Computed values

Calculations on Ir4Be3Zn2 (I4/mmm, No. 139) with r²SCAN yield a magnetic moment per atom of 0.00 μ_B/atom. With r²SCAN, we obtain for Mg19TiO20 (Cmmm) a K0 of 167 GPa. Calculations on the (010) surface of α-Y2Si2O7 (P-1) with r²SCAN yield an E_surf of 0.97 J m-2. With r²SCAN, we obtain for Ti4Ta2Sn3C4 (P63/mmc, No. 194) a formation energy per atom of -0.72 eV per atom. Calculations on Zr3GaN (Cmcm, No. 63) with r²SCAN yield a density of 6.92 g/cm³, a decomposition energy (negative if stable) of -61 meV/atom, a cohesive energy of 6.13 eV per atom and an electronic density of states at the Fermi level N(EF) of 0.52 per eV per atom. With r²SCAN, we obtain for a (011) slab of Ta3Be2Si (Fddd, No. 70) an E_surf of 3.11 J m-2. Calculations on a (001) slab of Mo2O5F2 (P1, No. 1) with r²SCAN+U+rVV10 yield an E_surf of 0.17 J m-2. With r²SCAN, we obtain for KLa2AuO4 (P-3m1) a density of 6.33 g/cm³, a decomposition energy (negative if stable) of 55 meV/atom and a cohesive energy of 5.53 eV per atom.